DFT results

Task: estimate the PBEsol result for migration of the Hf interstitial in 4H-carborundum (path: the lowest for long-range travel within one plane, charge +4) (remark: a rival form or path lies close; not checked against measurements).
Answer: ΔV$_{m}$ (> 0 if the migration barrier rises under compression) 1.3 Å3, biaxial strain sensitivity of the activation energy for migration, (001) plane, tension positive 338 meV/%, min. dE_m/dε over orientations (uniaxial stress ∥ [100], tensile ε > 0) 97 meV/% and maximum strain derivative of the migration barrier over orientations, uniaxial stress along [100] (tensile strain positive) 186 meV/%

Task: estimate the r²SCAN result for migration of the Zn interstitial in carbon (space group No. 227) (path: the lowest for long-range travel, charge +2) (remark: this method missed its lab check).
Answer: ΔV$_{m}$ (> 0 if the migration barrier rises under compression) 1.3 Å3, biaxial strain sensitivity of the activation energy for migration, (001) plane, tension positive -65 meV/%, min. dE_m/dε over orientations (uniaxial stress ∥ [110], tensile ε > 0) -145 meV/% and maximum strain derivative of the migration barrier over orientations, uniaxial stress along [110] (tensile strain positive) 81 meV/%

Q: What does PBEsol give for migration of the B interstitial in ordered Hf$_{0.5}$Zr$_{0.5}$O$_{2}$ (space group No. 7) (an ordered alloy, path: the lowest for long-range travel along one line, charge -1) (remark: a rival form or path lies close; not checked against measurements)?
A: The ΔV$_{m}$ (> 0 if the migration barrier rises under compression) is 2.5 Å3, the biaxial strain sensitivity of the activation energy for migration, (001) plane, tension positive is 31 meV/% and the slope of the hopping barrier versus tensile strain for uniaxial loading along [100] is 48 meV/%.